## reaction PCl2(NCO)(g) → PCl2(g) + NCO(g)
PBE0-D3(BJ)//ωB97X-D3(BJ) results
remark: not checked against measurements
0 K bond dissociation energy: 3.53 eV